DFT results

| crystal | space group | system | functional | remark | result | experiment |
|---|---|---|---|---|---|---|
| cadmium sulphide | R3m | (11-20) face, 8.2 Å film | HSEsol | - | calculated smallest direct gap 2.648 eV | bulk CdS (greenockite, P63mc): band gap 2.4 eV |
| Au2CuTi | P4/mmm | (110) face, 8.4 Å film | BEEF-vdW | - | magnetic moment per atom 0.25 Bohr magnetons per atom | - |
| CaMgPd | - | (100) film, about 14 Å thick, with Sn for the outermost Mg | SG4 | - | vacuum work function 3.89 eV | - |
| double perovskite La2LiO6Re | - | - | r2SCAN | doubtful: differences from other cells or methods may come from unequal k-meshes, smearings or other settings | maximum spin magnetic moment on a single atom 1.033 μ_B | - |
| ordered W0.25Mo0.75S2 | P-6m2 | - | rev-vdW-DF2 | - | calculated max. energy gap near EF 0.847 eV; calculated energy gap between occupied and unoccupied states 0.847 eV | - |
| NSc2Y | R-3m | - | r2SCAN | - | density of states within about 0.4 eV of the Fermi energy 0.975 states/eV per atom | - |
| SrAu2Ge2 | Cmme | As substituting for Ge (4-fold site), 1 in 12 | PBEsol | doubtful | energy of substitution 0.01 eV | - |
| AuPt2 | P-3m1 | - | HSE06 | doubtful: it includes the strain energy of another functional's geometry | heat of formation 0.03 eV atom⁻¹ | - |
| Al6TiW | C2/m | neutral Al monovacancy (V_Al) (next to 8 Al, 3 Ti and 1 W), 24-atom cell | LAK | - | density of states within about 0.4 eV of the Fermi energy 0.354 states/eV per atom | - |
| ordered In0.5Al0.5O | R-3m | Ge at the Al position (Ge_Al), 1 in 7 | WC | - | calculated energy gap between occupied and unoccupied states 0.000 eV | - |
| Co8NbTa2W | P3m1 | neutral Co monovacancy (V_Co) (site 1 of 4), 36-atom cell, from the pure elements | PBEsol | - | energy of formation 2.33 eV | - |
| GaIn2N4Sc | Cm | (010) face, 8.0 Å film | HISS | - | calculated Eg 0.63 eV | - |
| CaLaAuZn | F-43m | (110) surface, 10.3 Å film | PBEsol | - | vacuum work function 2.98 eV | - |
| Ta6Fe7 | R-3m | (10-11) surface, 8.2 Å film | r2SCAN | - | vacuum work function 4.18 eV | - |
| In3MoPt12 | P4/mmm | neutral In monovacancy (V_In) (site 2 of 2), 32-atom cell, from the pure elements | HSE06 | doubtful: it includes the strain energy of another functional's geometry | energy of formation 3.26 eV | - |
| GaNiRuV | I-4m2 | (100) face, 7.6 Å film | r2SCAN | - | average distance from each atom to its closest neighbor 2.427 angstrom; film thickness t from the outermost nuclear positions 6.206 angstrom; shortest nearest-neighbor distance 2.316 angstrom | - |
| HfNiSi2 | P4/nmm | Fe substituting for Ni, 1 in 8 | LDA | doubtful: it includes the strain energy of another functional's geometry | energy of substitution 0.07 eV | - |
| Ba3O9Ru2Zn | P-3m1 | neutral Ru monovacancy (V_Ru), 30-atom cell | r2SCAN | - | density of states within about 0.4 eV of the Fermi energy 0.643 states/eV per atom | - |
| NiPS | P21/c | (100) surface, 11.0 Å film | HISS | - | vacuum work function 5.42 eV | - |
| sulvanite-type copper vanadium telluride | P-43m | Ni at the Cu position (Ni_Cu), 1 in 12 | PBEsol | - | calculated max. energy gap near EF 0.413 eV; calculated energy gap between occupied and unoccupied states 0.000 eV | - |
| AlB2-type thorium disilicide | - | (11-20) face, 12.3 Å film | HISS | - | density of states within about 0.2 eV of the Fermi energy 0.434 states/eV per atom | - |
| Zn2Cu3NiSe8 | Imm2 | - | r2SCAN | - | mean atomic volume 19.6 Å^3/atom | - |
| Ru2SiW | P4/mmm | - | r2SCAN | - | heat of formation -0.37 eV atom⁻¹ | - |
| Cu2Sb-type manganese aluminum germanide | P4/nmm | Si at the Mn position (Si_Mn), 12.5% Si | r2SCAN | - | density of states within about 0.4 eV of the Fermi energy 0.330 states/eV per atom; degree of spin polarisation around EF 7.67 %; net spin magnetic moment per cell 16.94 μ_B; maximum spin magnetic moment on a single atom 2.629 μ_B | - |